We ran DFT (PBE) on LaRu$_{2}$As$_{2}$ (space group I4/mmm) and found that its ρλ along the c-axis is 8.711 10⁻¹⁶ Ω m². When ordered W$_{0.8}$Mo$_{0.2}$ (space group I4/m) is calculated with DFT (PBE), the ρλ along the c-axis is 8.322 10⁻¹⁶ Ω m². When CuPdSn (space group I4/mmm) is calculated with DFT (PBE), the ρλ along the c-axis is 16.92 10⁻¹⁶ Ω m².